Computed values

[r2SCAN+SOC] Hg3SnS2Te2 in #156, 6 GPa: theoretical VBM–CBM gap = 0.00 eV
[DFT-HSE06] Rb2PdF3Br in #38, at the lattice parameters of K2PdF3Br: theoretical VBM–CBM gap = 2.75 eV
[DFT-HSE06] ScZr3N4 in Pm-3m: theoretical VBM–CBM gap = 0.00 eV
[DSH] La2TeSeHF in Imm2: theoretical VBM–CBM gap = 2.21 eV
[rVV10] GeZr3C3Sn in #25: theoretical VBM–CBM gap = 0.00 eV
[DFT-r2SCAN] Cs2RbInF4 in #10: theoretical VBM–CBM gap = 3.40 eV
[HSE12s] AgCu2Sn2 in #187: theoretical VBM–CBM gap = 0.00 eV
[DFT-HSE06] gamma-TeO2, [010]–[001] shear strain: +1.5%: theoretical VBM–CBM gap = 4.25 eV [experiment: unstrained TeO2 (α, P41212): optical gap = 3.75 eV]